Within r2SCAN molecular dynamics, one impact of a neutral 25 eV F atom on clean Mo(110) (incident along the normal, on a line that passes 0.87 Å from Mo at the top and 0.84 Å from Mo 2.1 Å below the top, slab at 0 K) (remark: not checked against measurements; one trajectory, not a mean) is found to have a number of the slab's bonds left broken of 0.00. Within r2SCAN molecular dynamics, one impact of a neutral 25 eV H atom on clean W(110) (incidence: normal, aim offset: 0.1 Å from the highest W, impact parameters: 0.10 Å (W, top) and 1.48 Å (W, 2.1 Å below top), slab: 0 K) (remark: not checked against measurements; one trajectory, not a mean; leaves out the loss to the electrons, which may be larger) is found to have a number of the slab's bonds left broken of 0.00. One impact of a neutral 5 eV O atom on bare Cu(111) (incident along the normal, aimed at a point 0.1 Å from the highest Cu atom, on a line that passes 0.10 Å from Cu at the top and 1.36 Å from Cu 2.1 Å below the top, slab at 0 K) was studied in r2SCAN molecular dynamics (remark: not checked against measurements; one trajectory, not a mean), where its number of the slab's bonds left broken equals 0.00. Within r2SCAN molecular dynamics, one impact of a neutral 6.8 eV Xe atom on clean Pt(111) (45° off-normal incidence, aimed along a line 0.89 Å from one top-layer Pt atom and 1.11 Å from another, substrate temperature 0 K) (remark: not checked against measurements; one trajectory, not a mean) is found to have a number of the slab's bonds left broken of 0.00. One impact of a neutral 50 eV Ar atom on bare monoclinic HfO₂(-111) slab (incident along the normal, aimed at a point 0.1 Å from the highest Hf atom, on a line that passes 1.69 Å from O at the top and 0.10 Å from Hf 0.9 Å below the top, slab at 0 K) was studied in r2SCAN molecular dynamics (remark: not checked against measurements; the pseudopotentials make the closest collision's repulsion too high; one trajectory, not a mean), where its number of the slab's bonds left broken equals 0.00. Within r2SCAN molecular dynamics, one impact of a neutral 48 eV Ar atom on (0001) face of graphite (incident along the normal, on a line that passes 0.70 Å from C at the top and 0.72 Å from C at the top, slab at 0 K) (remark: not checked against measurements; the whole top sheet rose, which only so small a cell allows; one trajectory, not a mean) is found to have a number of the slab's bonds left broken of 0.00. Within r2SCAN molecular dynamics, one impact of a neutral 12 eV He atom on clean Si(100) surface with the p(2×2) buckled-dimer reconstruction (incident along the normal, on a line that passes 1.79 Å from Si at the top and 0.84 Å from Si 1.4 Å below the top, slab at 0 K) (remark: not checked against measurements; one trajectory, not a mean) is found to have a number of the slab's bonds left broken of 0.00. One impact of a neutral 25 eV Ar atom on rearranged form of amorphous SiO2 with F (incident along the normal, on a line that passes 0.56 Å from F 1.4 Å below the top and 0.92 Å from Si 2.3 Å below the top, slab at 0 K) was studied in r2SCAN molecular dynamics (remark: not checked against measurements; one trajectory, not a mean; a learned potential made the glass), where its number of the slab's bonds left broken (between the atoms that remain, after relaxing) equals 1 and its number of new bonds in the slab (between the atoms that remain, after relaxing) equals 2.